Crystal, Symmetry, System, lab value, Functional, Remark, Specific surface energy [J/m²]
K2CdZnBi2, P-6m2, "(11-20) surface, 4.8 Å film", -, PET-OMAD-S+D3(BJ) (machine-learned potential), -, 0.58
Hf2Ag, I4/mmm, "(001) surface, 5.9 Å film", -, DFT (PBEsol), -, 2.95
PdNiAlBi, Pmn21, "(100) surface, 8.3 Å film", -, DFT (PBE), -, 0.93
In2AlP3 (indium aluminum phosphide), "Imm2, No. 44", "(100)-oriented surface, film thickness 8.1 Å", -, DFT (PBEsol), -, 0.77
corundum-type dirhodium trioxide (0001) surface, -, film thickness 9.4 Å, -, MACE-MPA-0 (machine-learned potential), -, 0.80
Li-Ga compound Li3Ga2, "R-3m, No. 166", "(0001)-oriented surface, film thickness 18.4 Å", -, DFT-LDA, doubtful: it includes the strain energy of another functional's geometry, 2.10
Zr5CN4 (100) surface, "C2/m, No. 12", film thickness 4.7 Å, -, WC, doubtful: it includes the strain energy of another functional's geometry, 3.12
beta-moly disilicide (0001) surface, "P6222, No. 180", film thickness 8.8 Å, -, rev-vdW-DF2, doubtful: it includes the strain energy of another functional's geometry, 2.34
GeSi2N4 (010) surface, "P21/m, No. 11", film thickness 4.4 Å, -, DFT (PBE), doubtful: it includes the strain energy of another functional's geometry, 2.56
tantalum disilicide (001) surface, "I4/mmm, No. 139", film thickness 12.2 Å, -, r2SCAN meta-GGA, doubtful: it includes the strain energy of another functional's geometry, 1.98
C16 Al2Cu (100) surface, -, film thickness 12.0 Å, -, PBEsol+D3(BJ), doubtful: it includes the strain energy of another functional's geometry, 2.11
zirconium orthogermanate (001) surface, "I41/a, No. 88", film thickness 10.7 Å, -, DFT (PBE), -, 0.85
Pt-Ni-Ga compound PtNiGa2, "P4/mmm, No. 123", "(110)-oriented surface, film thickness 8.5 Å", -, DFT (PBEsol), -, 0.95
MgGeN2, P3m1, "(11-20) surface, 9.6 Å film", -, vdW-DF-C09, doubtful: it includes the strain energy of another functional's geometry, 1.41
zirconium(IV) oxide (010) surface, "Pnma, No. 62", film thickness 3.4 Å, "ZrO2 (monoclinic, P21/c): mean surface energy 1.9 J/m² (surface enthalpy, derived from calorimetric data)", AM05, doubtful: it includes the strain energy of another functional's geometry, 0.95
zinc-blende InP, F-43m, "(110) surface, 10.5 Å film", "surface energy 0.86 J/m² (single crystal, (110) face, indentation bend fracture)", DFT (PBE), -, 0.59